{"formula": "AlN(0001), with three F for every four top Al atoms", "case": "surface Al atom (bonded to F and 3 N; 1.7 Å below the adsorbate-free surface's top heavy atom; one of 2 alike) beside reacted GaMe3 (split into C2H6Ga (on Al and F) and CH3 (on Al)), coverage 1.00 per nm²", "xc": "r2SCAN ΔSCF on r2SCAN+rVV10 geometries", "remark": "its lab check passed, but had no case like this; the slab has an unscreened polarization field; other products may be lower", "final-state component of the Al 2p3/2 CLS (referenced to the substrate line) [eV]": 0.42}